| formula | symmetry | case | method | remark | ΔE_f [eV] |
|---|---|---|---|---|---|
| YCu2 | No. 74 | neutral vacant Cu site, 24-atom cell, Y-rich growth conditions | PBEsol | - | 0.68 |
| Pb2SnO3 | No. 11 | neutral Cu at an interstitial site, 24-atom supercell, elemental reference states | PET-OMat-S (machine-learned potential) | doubtful: it includes the strain energy of another functional's geometry | 1.79 |
| Sc2Ni2In | No. 127 | neutral Sc antisite on the In site, 30-atom supercell, elemental reference states | PBE | doubtful: it includes the strain energy of another functional's geometry | 0.46 |
| Cs2LiGaF6 | No. 164 | neutral vacant Cs site, 30-atom supercell, elemental reference states | PBEsol | - | 6.97 |